Computed values

According to DFT-PBEsol, NbMnCoTl [F4̄3m, No. 216] (remark: not the ground state) has a volume of 14.8 Å³/atom.